bare c-TaN(100) (distorted), pentakis(dimethylamido)tantalum adsorbed, 1.54 nm² periodic slab model by r2SCAN+rVV10 (remark: the adsorbed molecule has a nearly broken bond; the ideal slab's distortion is peculiar to this cell) -> change in the surface-normal dipole moment per cell on adsorption, positive if its positive end is on the vacuum side 0.55 e Å, ΔWF upon adsorption -0.70 eV, ΔZPE for adsorption 0.09 eV, molar entropy of adsorption (harmonic) at 250 °C and 1 bar -276 J/(mol K)